DFT results

DFT-r2SCAN gives magnesium silicon nitride (P4₁2₁2) an electronic contribution to the dielectric constant from r2SCAN of 4.02.